Simulation summary

With r2SCAN, we obtain for AlB2-type MgB$_2$ in P6/mmm an ab-plane ρ × λ of 8.629 10⁻¹⁶ Ω m² and a (ρλ)_c of 11.04 10⁻¹⁶ Ω m².